| Formula | Space group | Case | Method | Remark | Result |
|---|---|---|---|---|---|
| Al1 In6 Sb7 | I-4m2 | neutral Sb vacancy defect (site 1 of 4), 28 atoms/cell | HSE06 | - | computed ε(lowest unoccupied) − ε(highest occupied) 0.000 eV |
| Mg3 Mn1 O4 | Cmmm | neutral Mn vacancy defect, 32 atoms/cell | PBEsol | - | computed ε(lowest unoccupied) − ε(highest occupied) 0.000 eV |
| Hg7 S1 Te6 | I-4m2 | Al substitutional on Hg (site 4 of 4), 1/14 substitution | r2SCAN+rVV10 | - | computed ε(lowest unoccupied) − ε(highest occupied) 0.000 eV |
| Ca1 Pd3 S4 | Pm-3n | P substitutional on S, 1/16 substitution | HSE06 | doubtful: the moment doesn't fit the electron count, so bands are partly filled on this k-mesh | computed ε(lowest unoccupied) − ε(highest occupied) 0.000 eV; total magnetic moment per cell 0.750 Bohr magnetons; maximum atom-resolved spin moment 0.273 Bohr magnetons |
| W2Mo2STe7 | P3m1 | - | rVV10 | - | computed ε(lowest unoccupied) − ε(highest occupied) 0.058 eV |
| AGS | Pna21 | Sb substitutional on S (site 2 of 2), 1/16 substitution | OFR2 | - | computed ε(lowest unoccupied) − ε(highest occupied) 0.359 eV |
| As1 Ga1 In1 Sb1 | P1 | - | HSE06 | - | computed ε(lowest unoccupied) − ε(highest occupied) 0.072 eV |
| As4 Ga3 In3 P2 | P3m1 | neutral In vacancy defect (next to 1 As and 3 P), 48 atoms/cell | HSE06 | doubtful: the moment doesn't fit the electron count, so bands are partly filled on this k-mesh | computed ε(lowest unoccupied) − ε(highest occupied) 0.000 eV; total magnetic moment per cell 2 Bohr magnetons; maximum atom-resolved spin moment 0.341 Bohr magnetons |
| S8 Se2 Sn3 Ti2 | P3m1 | neutral S vacancy defect (site 2 of 8), 45 atoms/cell | LDA | doubtful: the smearing may have much effect on the result | computed ε(lowest unoccupied) − ε(highest occupied) 0.035 eV |
| As1 In6 N1 P4 | P3m1 | Ge substitutional on In (site 2 of 6), 1/18 substitution | HSE06 | - | computed ε(lowest unoccupied) − ε(highest occupied) 0.000 eV |
| Bi5SbSe2Te7 | P1 | I substituting for Se (next to 6 Bi), 1 in 4 | HSE06+D3(BJ) | - | computed ε(lowest unoccupied) − ε(highest occupied) 0.000 eV |
| LiNbO3-type MgTiO3 | R3c | In substituting for Ti, 1 in 8 | DD-r2SCANH | - | computed ε(lowest unoccupied) − ε(highest occupied) 0.000 eV; total magnetic moment per cell 1 Bohr magnetons; maximum atom-resolved spin moment 0.185 Bohr magnetons |